DFT results

Crystal, Space group, System, Theory, Remark, Result
HfZrTiS₆, "P3m1, no. 156", "Sb replacing S (Sb_S) (site 6 of 6), 1 in 24", r2SCAN+rVV10, "doubtful: the moment doesn't fit the electron count, so bands are partly filled on this k-mesh", total magnetization of the cell 0.556 μB; maximum local spin moment 0.142 μB
Cd₅HgTe₆, "P1, no. 1", "neutral Te vacancy defect (v_Te) (site 1 of 6), 24-atom cell", r2SCAN+SOC, -, calculated largest Eg near the Fermi energy 0.876 eV; calculated occupied-unoccupied gap 0.876 eV
Fe₂Ni₇, "P3̄1m, no. 162", "(0001) slab, 12.0 Å film", r2SCAN+rVV10, -, work function Φ 4.97 eV
V2CdBr6, C2/m, "sheet, 2 layers", HSE06+D3, not the ground state, net magnetization 0.67 Bohr magnetons per atom
LaYAuZn, "F4̄3m, no. 216", "Ag replacing Au (Ag_Au), 1 in 8", r2SCAN meta-GGA, -, lattice parameter a 7.370 Å; ⟨d⟩ from the doped site to its 8 NNs 3.224 Å; change in average atomic volume 0.236 %
Sc2SbTe, R-3m, -, r2SCAN+SOC, -, DOS near EF (about ±0.2 eV) 0.526 states/eV per atom; mean magnitude of the group velocity on the Fermi surface 4.791 10⁵ m/s
TiRu₅Si₄, "P4/mmm, no. 123", "(110) slab, 4.2 Å film", HSE06 hybrid DFT, -, work function Φ 4.58 eV
ScZr2ZnN, P4/mmm, "neutral Zr vacancy, 30-atom cell, from the pure elements", DFT (PBEsol), -, defect formation energy 2.52 eV
ZrAuCu, "P6̄m2, no. 187", "(112̄0) slab, 11.2 Å film", HISS, -, calculated E_gap 0.00 eV
Ti2Mn2NiRuAl2, P-4m2, -, r2SCAN meta-GGA, -, lattice parameter a 4.269 Å; unit-cell edge length c 5.923 Å; volumetric mass density 6.451 g/cm^3; average nearest-neighbor distance 2.576 Å; average distance d_avg from Ru to the 14 nearest atoms 2.751 Å
LiH₃Si₂O₆, "Fdd2, no. 43", -, AK13, -, average ε∞ 2.230; zero-frequency electronic refractive index (directional average) 1.493
Ni₁₂AlAgCu₂, "P1̄, no. 2", -, r2SCAN meta-GGA, -, formation enthalpy 0.00 eV per atom
CaIn2Ga2, I4/mmm, -, HSE06 hybrid DFT, -, DOS near EF (about ±0.2 eV) 0.224 states/eV per atom
4H-Ge, -, -, BLYP, -, calculated occupied-unoccupied gap 0.000 eV
ordered W₀.₂₅Mo₀.₇₅S₀.₅Te₁.₅, "Cm, no. 8", "neutral Te vacancy defect (v_Te) (site 1 of 6), 24-atom cell", SCAN+rVV10, doubtful, total magnetization of the cell 0.222 μB; maximum local spin moment 0.215 μB
V₂GaC, "P6₃/mmc, no. 194", "(112̄0) slab, 7.3 Å film", r2SCAN meta-GGA, -, average nearest-neighbor distance 2.123 Å; slab thickness d between the centres of the outermost atoms 5.975 Å; min. internuclear distance 1.908 Å